First-principles data

Crystal, Symmetry, Case, Functional, Result, lab value
Al2Te5, Cmc2_1, -1% biaxial strain in the (001) plane, r2SCAN+D3(BJ), lowest optical phonon at the zone centre (negative if imaginary) 17.89 cm⁻¹, -
AlGa2BP4, Amm2, "-4.5% uniaxial strain along [010], other dimensions held", DFT-PBEsol, lowest optical phonon at the zone centre (negative if imaginary) 69.76 cm⁻¹, -
hexagonal Ga2S3, -, -, DFT-PBEsol, lowest optical phonon at the zone centre (negative if imaginary) 42.55 cm⁻¹; mean electronic relative permittivity 6.286; long-wavelength refractive index (mean over directions) 2.507, "Ga2S3 (γ, F-43m): electronic permittivity = 5.8 (298 K, infrared reflectivity)"
Rh2NiTi3, P4/mmm, -, PET-OMat-S (machine-learned potential), lowest optical phonon at the zone centre (negative if imaginary) 69.51 cm⁻¹, -
La2Zn3Ge, Pmm2, -, DFT-PBEsol, lowest optical phonon at the zone centre (negative if imaginary) 78.47 cm⁻¹, -
Cd6Te5Se, Cm, -, MACE-MPA-0 (machine-learned potential), lowest optical phonon at the zone centre (negative if imaginary) 24.93 cm⁻¹, -
TeSe3O12, P2, +1.5% shear strain between [001] and [010], DFT-PBEsol, lowest optical phonon at the zone centre (negative if imaginary) 63.77 cm⁻¹, -
HfSeTe, P3m1, "+3% biaxial strain in the (0001) plane, other dimensions held", r2SCAN+D3(BJ), lowest optical phonon at the zone centre (negative if imaginary) 89.64 cm⁻¹, -
NiPt2W, I4/mmm, -, HISS, lowest optical phonon at the zone centre (negative if imaginary) 113.1 cm⁻¹, -
alpha-O, C2/m, -, DFT (LDA), lowest optical phonon at the zone centre (negative if imaginary) 28.41 cm⁻¹, -
Al7Co, Fm-3m, on the lattice of CoPd7, PET-OMat-S (machine-learned potential), lowest optical phonon at the zone centre (negative if imaginary) 72.75 cm⁻¹, -
La2CuGaAl6, P4mm, -, DFT-PBEsol, lowest optical phonon at the zone centre (negative if imaginary) 75.21 cm⁻¹; resistivity from phonons at 300 K (in the basal plane) 31.20 μΩ cm; resistivity from phonons at 300 K (along c) 39.68 μΩ cm; electron-phonon coupling constant λ 0.251; electrons' mean free path at 300 K 8.961 nm, -